DFT results

Q: What does r²SCAN+rVV10 give for C<sub>10</sub>H<sub>20</sub>O<sub>2</sub>Si [P-1, No. 2]?
A: The splitting of the top two valence bands is 0.00 eV.

Q: What does r2SCAN meta-GGA give for CaAu<sub>3</sub>In<sub>3</sub> [Pmmn, No. 59]?
A: The imaginary part of the dielectric constant due to interband transitions at 0.5 eV is 80, the imaginary part of the dielectric constant due to interband transitions at 0.75 eV is 64, the imaginary part of the dielectric constant due to interband transitions at 1 eV is 57, the imaginary part of the dielectric constant due to interband transitions at 1.25 eV is 40, the imaginary part of the dielectric constant due to interband transitions at 1.5 eV is 26 and the imaginary part of the dielectric constant due to interband transitions at 2 eV is 13.